Simulation summary

Within r2SCAN+rVV10, K$_{2}$CeErSe$_{4}$ (P2/m, No. 10) is found to have a net moment μ$_{net}$ not counting the erbium 4f electrons of 1 μB per formula unit and a magnetisation without the erbium 4f contribution of 0.049 T.
Ba$_{2}$Sb$_{3}$ (P2$_{1}$/c, No. 14) was studied in r2SCAN+rVV10, where its electron effective mass at 12° from [10−1] equals 0.45 m₀, its electron effective mass at 30° from [101] equals 0.53 m₀ and its electron effective mass along the b axis equals 0.88 m₀.
Within r2SCAN+SOC, Cs$_{2}$CdSn (Cmcm, No. 63) is found to have a valence-band spin-splitting energy of 0.00 meV, a linear-in-k valence-band spin-splitting parameter of 0.00 eV Å, a CB spin splitting of 0.00 meV and a conduction-band spin-splitting coefficient α of 0.00 eV Å.
Y$_{6}$MgSn$_{2}$S$_{14}$ (P3, No. 143) was studied in r2SCAN meta-GGA, where its rigidity modulus equals 32.1 GPa, its Young's modulus (Y) equals 82.4 GPa, its Poisson's ratio ν equals 0.29, its ρ equals 4.06 g/cm3, its modulus of hydrostatic compression equals 63.7 GPa and its universal elastic anisotropy (A$_{U}$) equals 0.22.
CuMgInF$_{6}$ (P4$_{2}$nm, No. 102) was studied in r2SCAN meta-GGA, where its imaginary dielectric function ε$_{2}$ (interband only) at 0.5 eV equals 1.3, its imaginary dielectric function ε$_{2}$ (interband only) at 0.75 eV equals 0.86, its imaginary dielectric function ε$_{2}$ (interband only) at 1 eV equals 0.70, its imaginary dielectric function ε$_{2}$ (interband only) at 1.25 eV equals 0.63, its imaginary dielectric function ε$_{2}$ (interband only) at 1.5 eV equals 0.62 and its imaginary dielectric function ε$_{2}$ (interband only) at 2 eV equals 0.97.
VCr2Ir3 (Cmmm) was studied in r2SCAN meta-GGA, where its maximum spin moment within an atomic sphere equals 2.53 μ_B.
Within r2SCAN meta-GGA, Mg$_{2}$AuZn (Fm-3m, No. 225) is found to have a density of states at the Fermi level of 0.27 per eV per atom.
Within r2SCAN+rVV10, CsKTiSe$_{3}$ (C2/m, No. 12) is found to have an electric field gradient (EFG) V$_{zz}$ at cesium nuclei of 2.82 ×10²¹ V/m², an electric field gradient asymmetry η at the cesium nucleus of 0.83, an unsigned quadrupole coupling constant (QCC) of Cs of 0.234 MHz, a frequency of the uppermost Cs NQR line of 0.046 MHz, an electric field gradient (EFG) V$_{zz}$ at potassium nuclei of -1.05 ×10²¹ V/m² and an electric field gradient asymmetry η at the potassium nucleus of 0.37.
PbGaO(BO$_{3}$) (Pnma, No. 62) was studied in r2SCAN meta-GGA, where its Pb 6s orbital occupancy per atom equals 1.7, its barycentre of the filled part of the Pb 6s band referenced to the valence band edge E$_{v}$ equals -5.33 eV, its Pb 6p orbital occupancy per atom equals 1.0, its barycentre of the filled part of the Pb 6p band referenced to the valence band edge E$_{v}$ equals -2.55 eV, its Ga 4s orbital occupancy per atom equals 0.5 and its barycentre of the filled part of the Ga 4s band referenced to the valence band edge E$_{v}$ equals -6.13 eV.
La$_{2}$Ni$_{3}$Ru (R-3m, No. 166) was studied in r2SCAN meta-GGA, where its (ρλ)_max (worst transport axis) equals 18.4 ×10⁻¹⁶ Ω m².
Within r2SCAN meta-GGA, CuAu$_{4}$Si (P4/mmm, No. 123) is found to have a theoretical electronic band gap of 0.00 eV.
MgPd$_{6}$Sn (P4/mmm, No. 123) was studied in r2SCAN meta-GGA, where its average net Bader charge per Mg atom equals 1.62 e, its average net Bader charge per Pd atom equals -0.42 e and its average net Bader charge per Sn atom equals 0.90 e.